First-principles data

Y2HfCu4Ge4 (space group #71) was studied in DFT (r2SCAN), where its mean interband ε2 from 800 to 2500 nm equals 26. LaPt4In6 (space group #121) was studied in DFT (r2SCAN), where its mean interband ε2 from 800 to 2500 nm equals 15. SrPtZn (space group #62) was studied in DFT (r2SCAN), where its mean interband ε2 from 800 to 2500 nm equals 25. Within DFT (r2SCAN), Rh6ZnAs4 (space group #187) is found to have a mean interband ε2 from 800 to 2500 nm of 32. Within DFT (r2SCAN), Pd2HfSb (space group #194) is found to have a mean interband ε2 from 800 to 2500 nm of 19. NdRuSi2 (space group #11) was studied in DFT (r2SCAN), where its mean interband ε2 from 800 to 2500 nm equals 22. Within DFT (r2SCAN), TaNi6Al (space group #194) is found to have a mean interband ε2 from 800 to 2500 nm of 41. Within DFT (r2SCAN), Y2RhSn2 (space group #12) is found to have a mean interband ε2 from 800 to 2500 nm of 26. Sr2Pd6SiB (space group #166) was studied in DFT (r2SCAN), where its mean interband ε2 from 800 to 2500 nm equals 32. Nb4SnB2P (space group #187) was studied in DFT (r2SCAN), where its mean interband ε2 from 800 to 2500 nm equals 25. Within DFT (r2SCAN), Sc2Ta (space group #12) is found to have a mean interband ε2 from 800 to 2500 nm of 35. Within DFT (r2SCAN), Pd6AuSn (space group #12) is found to have a mean interband ε2 from 800 to 2500 nm of 35. LaY2Se4 (space group #63) was studied in r2SCAN+rVV10, where its mean interband ε2 from 800 to 2500 nm equals 7.3. Within DFT (r2SCAN), Ca3La2Ir2 (space group #12) is found to have a mean interband ε2 from 800 to 2500 nm of 32. Within DFT (r2SCAN), La2ScPd3Ge4 (space group #115) is found to have a mean interband ε2 from 800 to 2500 nm of 27. La2Ir3PdAl4 (space group #115) was studied in DFT (r2SCAN), where its mean interband ε2 from 800 to 2500 nm equals 37. YRu2B2 (space group #70) was studied in DFT (r2SCAN), where its mean interband ε2 from 800 to 2500 nm equals 23. Within DFT (r2SCAN), Gd2Be2GeSi (space group #187) is found to have a mean interband ε2 from 800 to 2500 nm of 6.2. Within DFT (r2SCAN), ordered Pd7In0.5Ga0.5 (space group #123) is found to have a mean interband ε2 from 800 to 2500 nm of 49. Within DFT (r2SCAN), Pt2AlSi (space group #99) is found to have a mean interband ε2 from 800 to 2500 nm of 12. Within r2SCAN+rVV10, Ba2La4Sb3N2 (space group #139) is found to have a mean interband ε2 from 800 to 2500 nm of 3.3. ZrPd2Si2 (space group #36) was studied in DFT (r2SCAN), where its mean interband ε2 from 800 to 2500 nm equals 37. TiPd3Pt4 (space group #139) was studied in DFT (r2SCAN), where its mean interband ε2 from 800 to 2500 nm equals 69. Zr3CSb (space group #63) was studied in DFT (r2SCAN), where its mean interband ε2 from 800 to 2500 nm equals 28. Within DFT (r2SCAN), Y6GeSi2S3 (space group C2/m) is found to have a mean interband ε2 from 800 to 2500 nm of 14. Within DFT (r2SCAN), RuRhPt2 (space group #8) is found to have a mean interband ε2 from 800 to 2500 nm of 123. CaAuGe (space group #44) was studied in DFT (r2SCAN), where its mean interband ε2 from 800 to 2500 nm equals 15. Within DFT (r2SCAN), La8CoNi2Ru (space group P2/m) is found to have a mean interband ε2 from 800 to 2500 nm of 35. Within DFT (r2SCAN), ScHf2Ag (space group Pmma) is found to have a mean interband ε2 from 800 to 2500 nm of 39. Within DFT (r2SCAN), CaYIr2Ge4 (space group #71) is found to have a mean interband ε2 from 800 to 2500 nm of 26. Within DFT (r2SCAN), Ni2RhZnC (space group #123) is found to have a mean interband ε2 from 800 to 2500 nm of 33. Within DFT (r2SCAN), SrRh2IrGa4 (space group #166) is found to have a mean interband ε2 from 800 to 2500 nm of 25.